First-principles data

alpha-gallium(III) nitride, pair made of a substitutional F impurity at the N site and a substitutional Zn impurity at the Ga site (F_N–Zn_Ga), charge -1, atom: N with 3 Ga at 1.89 to 1.92 Å and 1 Zn at 1.99 Å, 2.0 Å from the defect | r2SCAN ΔSCF (remark: such values missed their lab check) | N 1s binding energy shift with respect to the pristine bulk -0.91 eV | initial-state N 1s binding-energy shift with respect to the pristine crystal -0.95 eV | ΔE_B(N 1s) due to final-state effects (vs. the pristine host) 0.04 eV
bare Mo(110) slab, N atom (bonded to 2 H and C, and to Mo of the surface; donating an H bond to O) of intact adsorbed (3-aminopropyl)triethoxysilane, adsorption density 0.65 nm⁻² | PBEsol ΔSCF on r2SCAN+rVV10 geometries (remark: not checked against measurements) | core-level N 1s binding-energy shift (relative to N bonded to 2 H and C in gaseous APTES, after adding the adsorbate-free surface's work function) 0.24 eV
ordered Hf0.5Zr0.5O2 (space group Pc), pair made of a substitutional N impurity at the O site and a substitutional Sr impurity at the Hf site (N_O–Sr_Hf), polar orthorhombic phase, Hf and Zr in alternate (001) planes, charge -1, on the O site with 2 Hf at 2.12 to 2.24 Å and 2 Zr at 2.15 to 2.26 Å, atom: N with 1 O at 1.53 Å, 1 Hf at 2.12 Å, 2 Zr at 2.12 to 2.37 Å and 1 Sr at 2.53 Å, part of the defect | r2SCAN ΔSCF (remark: such values missed their lab check) | N 1s core-level shift with respect to N_O in the -1 charge state 2.79 eV | initial-state component of the N 1s XPS chemical shift, referenced to nitrogen substituting for oxygen in the -1 charge state 2.45 eV | final-state component of the N 1s CLS (vs. N_O with q = -1) 0.34 eV
monoclinic zirconium dioxide (space group P21/c), pair made of a substitutional Ga impurity at the Zr site and a substitutional N impurity at the O site (Ga_Zr–N_O), charge +2, on the O site with 3 Zr at 2.05 to 2.16 Å, atom: N with 2 O at 1.42 to 1.46 Å, 1 Ga at 1.91 Å and 1 Zr at 2.43 Å, part of the defect | r2SCAN ΔSCF (remark: such values missed their lab check) | N 1s core-level shift with respect to N_O in the -1 charge state 6.11 eV | initial-state component of the N 1s XPS chemical shift, referenced to nitrogen substituting for oxygen in the -1 charge state 5.47 eV | final-state component of the N 1s CLS (vs. N_O with q = -1) 0.64 eV
bare Al(111), N atom (in NH2; bonded to 2 H, and to 2 Al of the surface; one of 2 alike) of the adsorbed product of the step N2H4 → NH2* + NH2* (N2H4 dissociates at its N-N bond), coverage 0.91 per nm² | PBEsol ΔSCF on r2SCAN+rVV10 geometries (remark: not checked against measurements; the product may have lower forms) | E_B(N 1s) + Φ(adsorbate-free surface) − E_B(N 1s, N bonded to 2 H and N in N2H4 gas) -3.01 eV
wurtzite aluminum nitride, pair made of a substitutional Y impurity at the Al site and a N vacancy (Y_Al–V_N), charge +3, atom: N with 3 Al at 1.87 to 1.88 Å and 1 Y at 2.14 Å, 2.1 Å from the defect | HSE06 ΔSCF on r2SCAN geometries (remark: such values missed their lab check) | N 1s binding energy shift with respect to the pristine bulk 0.83 eV
(0001) face of wurtzite-structure ZnO after hydroxylation, carrying 5.6 OH bridges per nm², N atom (in C4H12GaN2; bonded to 2 C and Ga, and to Zn of the surface) of the adsorbed product of the step O-H* + Ga(NMe2)3 → O-Ga(NMe2)2* + HNMe2, adsorption density 0.92 nm⁻² | r2SCAN ΔSCF on r2SCAN+rVV10 geometries (remark: not checked against measurements; the slab has an unscreened polarization field; the product may have lower forms) | core-level N 1s binding-energy shift (relative to N bonded to 2 C and Ga in gaseous Ga(NMe2)3) -1.88 eV | initial-state part of the N 1s shift (relative to N bonded to 2 C and Ga in gaseous Ga(NMe2)3) -0.65 eV | final-state (screening) part of the N 1s shift (relative to N bonded to 2 C and Ga in gaseous Ga(NMe2)3) -1.23 eV
Si2N2O/Si(001), N atom (bonded to 3 Si at 1.69 to 1.78 Å; 4.3 Å from the defect's centre; 1.7 Å into the amorphous Si2N2O from the interface) at an N vacancy (charge +1; 0.7 Å into the amorphous Si2N2O from the interface) in a stack | HSE06 ΔSCF (remark: atoms' shifts narrowly missed their lab check; one small model of the interface; atoms move off their sites; not converged with the cell's size) | ΔBE(N 1s) vs. the interior mean of defect-free amorphous Si2N2O -0.20 eV
bare Cu(100) slab, N atom (bonded to 2 H and C, and to Cu of the surface) of intact adsorbed aniline, adsorption density 0.99 nm⁻² | RPBE ΔSCF on r2SCAN+rVV10 geometries (remark: not checked against measurements) | core-level N 1s binding-energy shift (relative to N bonded to 2 H and C in gaseous aniline, after adding the adsorbate-free surface's work function) -0.33 eV
Si3N4 on polar-face GaN, N atom (bonded to 4 Si at 1.78 to 1.96 Å; 2.1 Å from the defect's centre; 4.1 Å into the amorphous Si3N4 from the interface at the N face (000-1) of GaN) at an N vacancy (charge +3; 4.0 Å into the amorphous Si3N4 from the interface at the N face (000-1) of GaN) in a stack | r2SCAN ΔSCF on HSE06 geometries (remark: atoms' shifts narrowly missed their lab check; one small model of the interface; includes this model's interface dipole) | N 1s BE shift (reference: mean line position inside defect-free GaN) 2.53 eV
clean Ge(100)-p(2×2) with buckled dimers, N atom (bonded to 2 C and Zr, and to Ge of the surface; one of 2 alike) of intact adsorbed Zr(NMe2)4, adsorption density 0.78 nm⁻² | r2SCAN ΔSCF on r2SCAN+rVV10 geometries (remark: not checked against measurements) | N 1s binding energy shift with respect to N bound to 2 C and one Zr in gas-phase TDMAZr 0.86 eV | nitrogen 1s binding-energy shift due to initial-state effects, relative to N bonded to 2 C and Zr in an isolated TDMAZr molecule 2.69 eV | ΔBE_FS(N 1s) vs. N bonded to 2 C and Zr in gas-phase Zr(N(CH3)2)4 -1.83 eV
hydroxylated monoclinic HfO2(-111) surface (2.3 terminal OH/nm², 2.3 bridging OH/nm²), N atom (in C7H11HfN; bonded to 2 C and Hf, and to Hf of the surface) of the adsorbed product of the step O-H* + O-Hf(C5H5)(NMe2)2* → (O)2Hf(C5H5)(NMe2)* + HNMe2 (earlier: HfCp(NMe2)3 binds at O-H and loses NMe2 as HNMe2), adsorption density 0.76 nm⁻² | HSE06 ΔSCF on r2SCAN+rVV10 geometries (remark: not checked against measurements; the product may have lower forms) | core-level shift of N 1s, referenced to N bonded to 2 C and Hf in isolated HfCp(NMe2)3, mean of 3 such atoms 0.29 eV